DFT results

compound  space group  case  functional  remark  result
MnRuBi$_{3}$P  No. 6  -  r2SCAN  not the ground state  ρ 9.601 g/cc; average distance from each atom to its closest neighbor 2.561 Å; cell parameter a 5.961 Å; lattice parameter b 3.387 Å; unit-cell edge length c 6.975 Å; conventional unit cell angle β 91.94 degrees
AgIn3  P-6m2  (11-20) surface, 4.8 Å film  PBEsol  -  workfunction 4.2 eV